Computed values

r²SCAN+rVV10 run on SrTiO3 with an amorphous structure, reaction Ti-O + NH3 → Ti-NH2 + H-O of one molecule with one Ti-O bond, at one 1.78 Å bond picked as typical, with the attacked Ti bonded to 4 O, and the leaving O to 1 Ti and 3 Sr at angles of 99°, 108° and 133° to the bond, with the molecule beside it, before it reacts (remark: a learned potential made the glass; other bonds change too) finished: Ti···O separation of the attacked centre and the leaving atom = 1.78 Å, distance between the attacked Ti and the N of the molecule = 3.85 Å, interatomic distance between the reacting molecule's N and the migrating H = 1.02 Å, distance between the leaving O and the transferred H = 3.65 Å